| Crystal | Symmetry | Functional | Volume [Å³ per atom] |
|---|---|---|---|
| NaCsBC₃ | R3̄m | r2SCAN+rVV10 | 32 |